Calculated properties

monolayer SnTe (SnS type), under -2% biaxial strain, relaxed from a polar initial structure; r2SCAN+rVV10 (remark: not checked against measurements); lattice parameter (armchair) 4.513 Å; length of the zigzag lattice vector 4.411 Å; thickness from atomic positions (z_max − z_min) 3.12 Å; armchair-axis polar displacement δ of the metal atoms 0.111 Å; in-plane electric polarisation (P_2D) 137 pC/m; cation effective charge over the full polar displacement 7.7 e